With r2SCAN, we obtain for CuNi3Ca2Si4 (P-4m2, #115) a nearest neighbours (Ni–Si) of 2.32 Å, a nearest neighbours (Cu–Si) of 2.35 Å and a nearest neighbours (Ca–Si) of 3.04 Å.